Task: estimate the B2GP-PLYP-D3(BJ)//ωB97X-D3(BJ) result for Cl atom loss from gaseous HfClBr2 to form HfBr2 (remark: not checked against measurements).
Answer: bond dissociation energy at 0 K 5.20 eV

Q: What does ωB97M-V//ωB97X-D3(BJ) give for N atom loss from gaseous H2CN to form CH2 (parent molecule: methaniminyl radical) (remark: not checked against measurements)?
A: The bond dissociation energy at 0 K is 6.50 eV.